First-principles data

- product complex for the gas-phase ligand-exchange reaction Ti(CH3)Cl3 + AlH3 → TiHCl3 + AlH2(CH3), singlet: ωB97X-D3(BJ) Mayer bond order of the extra chlorine–aluminum bond connecting the two reactant fragments 0.64, Hirshfeld fragment charge (first reactant) -0.10 e